Computed values

Q: What does DFT-r2SCAN give for Ca2Rh2AsP in Pmc21?
A: The free-carrier plasma energy without interband screening is 3.05 eV, the minimum unscreened ħω_p over polarizations is 1.83 eV, the position of the lowest plasmon resonance is 16.08 eV, the opaque-surface solar absorptance α_sol is 54 %, the visible light transmittance of a 10 nm film is 30 % and the hyperbolic bandwidth is 0.07 eV.

Task: estimate the DFT-r2SCAN result for BaMnCm2S5 in I4/mcm.
Answer: elastic stiffness C11 105 GPa, elastic stiffness C12 49.1 GPa, elastic stiffness C13 38.7 GPa, elastic stiffness C33 116 GPa, elastic stiffness C44 32.3 GPa and elastic stiffness C66 39.9 GPa

Task: estimate the DFT-r2SCAN result for Ti4CrBi2 in I4/mcm.
Answer: N(E_F) including spin-orbit coupling 0.26 per eV per atom

Q: What does DFT-r2SCAN give for LiPuN2 in I4_1/amd?
A: The density of electronic states at ε_F is 0.30 per eV per atom.

Task: estimate the DFT-r2SCAN result for Ba3ZnTe2O9 in P-3m1.
Answer: opaque-surface solar absorptance α_sol 73 %, visible light transmittance of a 10 nm film 83 %, hyperbolic bandwidth 0.12 eV and mean imaginary part of the interband dielectric function from 800 to 2500 nm 9.8

Q: What does DFT-r2SCAN give for MoIrP in Pnma?
A: The interband imaginary permittivity ε″ at 0.5 eV is 12, the interband imaginary permittivity ε″ at 0.75 eV is 16, the interband imaginary permittivity ε″ at 1 eV is 24, the interband imaginary permittivity ε″ at 1.25 eV is 29, the interband imaginary permittivity ε″ at 1.5 eV is 36 and the interband imaginary permittivity ε″ at 2 eV is 29.

Task: estimate the DFT-r2SCAN result for BaCoZn2Ga in P4/mmm.
Answer: L* value 76, CIELAB a* -1, CIE 1976 b* coordinate -1 and CIELAB chroma C* 1

Q: What does DFT-r2SCAN give for Ta6MoOs in I4/mmm?
A: The interband imaginary permittivity ε″ at 0.5 eV is 37, the interband imaginary permittivity ε″ at 0.75 eV is 22, the interband imaginary permittivity ε″ at 1 eV is 23, the interband imaginary permittivity ε″ at 1.25 eV is 27, the interband imaginary permittivity ε″ at 1.5 eV is 27 and the interband imaginary permittivity ε″ at 2 eV is 20.